According to RPBE on rescaled rev-vdW-DF2 geometries, interstitial H in the subsurface region of the N-terminated ε-TaN (10$\bar{1}$1) surface (weakest-bound of 8 H_ads per cell (9.5 nm⁻²) taken to its lowest-energy H_sub site ≤ 2.15 Å deep, the rest remaining H_ads) (remark: the same calculation in rev-vdW-DF2 missed its lab check on pure metals) has an energy relative to H on the surface of 0.91 eV.

At the rev-vdW-DF2 level, interstitial hydrogen just below the molybdenum (100) surface (weakest-bound of 8 H_ads per cell (10.1 nm⁻²) taken to its lowest-energy H_sub site ≤ 2.15 Å deep, the rest remaining H_ads) (remark: this method missed its lab check on pure metals) shows an energy relative to H on the surface of 0.98 eV.